DFT results

RhCuZn2 (Fm-3m, no. 225) | r2SCAN | energy of formation: -0.31 eV/atom
CsVCl3 (P6_3/mmc, no. 194) | r2SCAN | largest atomic moment: 2.39 μB | magnetisation: 0.00 T; vs experiment: ordered moment 1.9 μB (CsNiCl3 type, single crystal, for V, extrapolated to 0 K)